[SevenNet-l3i5 (machine-learned potential)] TiAg4 (space group I4/m), (100) surface, 12.8 Å film: surface energy = 1.27 J/m2
[PBEsol] LaRhAsF (space group P4/nmm), (1 0 1) slab, 3.6 Å film: work function = 3.68 eV
[vdW-DF3-opt2] BSi2P (space group I-42d) (remark: doubtful: it includes the strain energy of another functional's geometry): energy of formation = -0.18 eV/atom
[HSE06] Co2Si3, slab model of the (0001) surface, about 9 Å thick, with Al for the outermost Si: density of states within about 0.2 eV of the Fermi level = 0.194 states/eV per atom